Simulation summary

According to r2SCAN meta-GGA, Ca1 Cu2 H5 (space group Cmmm) has a ΔHf of -0.18 eV atom⁻¹.
At the r²SCAN+rVV10 level, Na1 O3 S2 (space group C2) shows a ΔHf of -1.40 eV atom⁻¹.